According to optB88-vdW, ordered Hf₀.₈Ti₀.₂N (R3̄m) has a N(E) within ~0.2 eV of EF of 0.342 states/eV per atom.
According to DFT (PBEsol), CdGeAs₄P₂ (P6̄m2) (at a pressure of 3 GPa) (remark: doubtful) has a N(E) within ~0.2 eV of EF of 0.318 states/eV per atom.
According to LAK, ordered W₀.₆Mo₀.₄ (C2/m) (-1.6% (001) biaxial strain) has a N(E) within ~0.2 eV of EF of 0.434 states/eV per atom.
At the rev-vdW-DF2 level, rock-salt GaTe (Fm-3m) shows a N(E) within ~0.2 eV of EF of 0.418 states/eV per atom, a mean Fermi speed of 10.97 10⁵ m/s and an energy relative to the P6̄m2 phase of 93.10 meV per atom.
At the r2SCAN meta-GGA level, ZrWC2 (P-6m2) (+2.4% biaxial strain in the (0001) plane, other dimensions held) shows a N(E) within ~0.2 eV of EF of 0.600 states/eV per atom, a mean Fermi speed of 2.917 10⁵ m/s, an energy relative to the unstrained structure of 25.41 meV per atom and a half-trace of the in-plane stress tensor (compression negative) of 13.91 GPa.
According to vdW-DF-cx, Zr₄MoN₅ (C2/m) (at the lattice parameters of HfZr₄N₅) has a N(E) within ~0.2 eV of EF of 0.460 states/eV per atom.
At the DFT (PBEsol) level, CrMoW₃N₅ (P3m1) (+1% [0001] uniaxial strain, lateral dimensions fixed) shows a N(E) within ~0.2 eV of EF of 0.640 states/eV per atom, a degree of spin polarisation around EF of 13.66 %, an energy relative to the unstrained structure of 2.184 meV per atom and a uniaxial stress (+ tensile, − compressive) of 7.796 GPa.
According to DFT (PBEsol), Cd₂CaSrO₄ (P4/mmm) has a N(E) within ~0.2 eV of EF of 0.100 states/eV per atom.